Computed values

Within DFT-HSE06, Pt on Al's site in α-Al2O3 (R-3c) (charge 0, spin 1/2, about C1 symmetry, nucleus: Pt with 6 O at 2.00 to 2.19 Å, part of the defect and with the most spin) (remark: transition-metal guests' couplings missed their lab check; much of the isotropic part may be the PAW potential's error; the orbital term is left out, and may be large) is found to have a principal ¹⁹⁵Pt hyperfine value (smallest in size) of -81.7 MHz, a principal ¹⁹⁵Pt hyperfine value (middle in size) of -876 MHz, a principal ¹⁹⁵Pt hyperfine value (largest in size) of -895 MHz and a core-polarization part of the isotropic ¹⁹⁵Pt hyperfine coupling of -1315 MHz.